First-principles data

- Fr2MoAgI6 (Fm-3m): r²SCAN hole eff. mass (directional harmonic avg.) 2.154 m0, largest local magnetic moment (spin contribution) 2.572 Bohr magnetons
- KGaF3 (P-1): vdW-DF2 (remark: doubtful) hole eff. mass (directional harmonic avg.) 5.326 m0
- BaAcGaO4 (I4mm): PBEsol hole eff. mass (directional harmonic avg.) 1.244 m0, polycrystalline shear modulus in the Voigt-Reuss-Hill approximation 61.68 GPa, E_VRH 160.8 GPa, elastic modulus C11 211.7 GPa, elastic modulus C12 84.43 GPa
- Sr2AuP (R-3m): PBEsol hole eff. mass (directional harmonic avg.) 0.611 m0, polycrystalline shear modulus in the Voigt-Reuss-Hill approximation 18.85 GPa, E_VRH 47.95 GPa, relative energy vs. the Fm-3m polymorph 60.50 meV per atom, Poisson's ratio from the Hill-averaged bulk and shear moduli 0.272